Computed values

Task: estimate the DFT (PBEsol) result for a single Rh adatom on a pseudomorphic Cu monolayer on Rh(111) (remark: the added element's arrangement is assumed).
Answer: shortest adatom–Cu bond length at the global-minimum site 2.36 Å, vertical distance above the outermost atom of the clean surface, at the minimum-energy site 1.62 Å, Bader charge at the most stable site -0.21 e, abs(ms) of the adatom from Hirshfeld partitioning, lowest-energy adsorption site 0.25 μ_B and ΔE(hcp − fcc) 0.101 eV